First-principles data

## amorphous WO3 (a proxy for native W oxide) versus amorphous SiO2 at OH surface densities of 4.1 and 4.1 nm⁻² respectively, initial uptake of bis(ethylbenzene)molybdenum with no inhibitor, precursor at 10 Pa
transition-state theory on rev-vdW-DF2//r²SCAN+rVV10 (no better than guessing on published processes) results
remark: this method missed its lab check on sticking probabilities; first steps on ideal surfaces, not a film's selectivity; one patch of a glass that a learned potential made; the limits are for a further step that takes 1 s or no time; the slab has a lower form; this approach missed its lab check on selectivity; uptake on SiO2 is rough; uptake on oxidised W is rough
lower limit of log10 of the uptake rate on oxidized W over that on SiO2 at 150 °C: 2.3
lower limit of log10 of the uptake rate on oxidized W over that on SiO2 at 250 °C: 1.6
lower limit of log10 of the uptake rate on oxidized W over that on SiO2 at 350 °C: 1.1
upper limit of log10 of the uptake rate on oxidised W over that on SiO2 at 150 °C: 8.9
upper limit of log10 of the uptake rate on oxidised W over that on SiO2 at 250 °C: 6.1
upper limit of log10 of the uptake rate on oxidised W over that on SiO2 at 350 °C: 7.1